First-principles data

1. diamond-cubic Ge (Fd-3m), S on Ge's site next to interstitial F, at the measured lattice, charge -1: r²SCAN avg. Bader charge (2 Ge sites, 4.2 Å from defect center) 0.03 e, avg. Bader charge (2 Ge sites, 4.4 Å from defect center) 0.03 e, Ge Bader charge (one atom, 4.5 Å from the defect center) -0.05 e, Ge Bader charge (one atom, 4.9 Å from the defect center) 0.02 e